First-principles data

Calculations on GaInSc2O6 (R3) (biaxially strained by -3.6% in the (0001) plane, cell otherwise fixed) with SevenNet-l3i5 (machine-learned potential) yield a strain energy per atom of 44.85 meV per atom and an average in-plane normal stress (+ tensile, − compressive) of -18.27 GPa.
With PBE, we obtain for GaIn5As6 (Cm) (+4.5% shear deformation between [001] and [010]) a strain energy per atom of 5.150 meV per atom and a tangential stress of 1.319 GPa.
Calculations on InScO3 (R32) (-1% biaxial strain parallel to (0001)) with SevenNet-0 (machine-learned potential) yield a strain energy per atom of 2.222 meV per atom and an average in-plane normal stress (+ tensile, − compressive) of -2.807 GPa.
Calculations on W2Ta3C5 (Immm) (+1% biaxial strain parallel to (001)) with MACE-MPA-0 (machine-learned potential) yield a strain energy per atom of 4.238 meV per atom and an average in-plane normal stress (+ tensile, − compressive) of 6.152 GPa.
Calculations on MgSO4 (magnesium sulphate) (Cmcm) (-1% biaxial strain parallel to (001)) with PBEsol yield a strain energy per atom of 1.671 meV per atom and an average in-plane normal stress (+ tensile, − compressive) of -2.037 GPa.
Calculations on rock-salt AgCl (Fm-3m) (+1.5% uniaxial strain along [001]) with r²SCAN yield a strain energy per atom of 0.570 meV per atom and a uniaxial normal stress (compression negative) of 0.565 GPa.
With PBE, we obtain for CdZnS2 (P3m1) (-3% biaxial strain in the (0001) plane) a strain energy per atom of 14.30 meV per atom and an average in-plane normal stress (+ tensile, − compressive) of -3.420 GPa.
Calculations on MoNbO5 (Amm2) (+1.2% biaxial strain parallel to (001)) with PET-OMat-S (machine-learned potential) yield a strain energy per atom of 4.748 meV per atom and an average in-plane normal stress (+ tensile, − compressive) of 4.486 GPa.
With PBE, we obtain for PtV6Si (Pm-3) (-1.5% biaxial strain parallel to (001)) a strain energy per atom of 7.559 meV per atom and an average in-plane normal stress (+ tensile, − compressive) of -6.152 GPa.
With PET-MAD-S 1.6+D3(BJ) (machine-learned potential), we obtain for GeSiO4 (P321) (+2% strain applied along the [0001] axis) a strain energy per atom of 3.809 meV per atom and a uniaxial normal stress (compression negative) of 3.749 GPa.
Calculations on rhombohedral lanthanum aluminum oxide (-1% biaxial strain parallel to (0001)) with PBEsol yield a strain energy per atom of 3.252 meV per atom and an average in-plane normal stress (+ tensile, − compressive) of -4.558 GPa.
With PET-OMat-S (machine-learned potential), we obtain for ZnY2O4 (R3m) (-1.5% biaxial strain parallel to (11-20)) a strain energy per atom of 2.876 meV per atom and an average in-plane normal stress (+ tensile, − compressive) of -2.068 GPa.
With PBEsol, we obtain for a 2D sheet of ReVS4 (ε_biax = -1% in plane) a strain energy per atom of 3.304 meV per atom and an average in-plane stress (tensile positive) of -1.748 N/m.
Calculations on Pb4SSeTe2 (Pmm2) (-1.6% biaxial strain in the (010) plane) with GFN1-xTB (tight binding) yield a strain energy per atom of 12.65 meV per atom and an average in-plane normal stress (+ tensile, − compressive) of -4.828 GPa.
Calculations on Cs6NiCdO2 (P-6m2) (-0.5% biaxial strain in the (10-10) plane) with MACE-MPA-0 (machine-learned potential) yield a strain energy per atom of 0.077 meV per atom and an average in-plane normal stress (+ tensile, − compressive) of -0.049 GPa.
With SevenNet-l3i5 (machine-learned potential), we obtain for a 2D sheet of Sb2SeTe2 (ε_biax = +0.5% in plane) a strain energy per atom of 0.270 meV per atom and an average in-plane stress (tensile positive) of 0.276 N/m.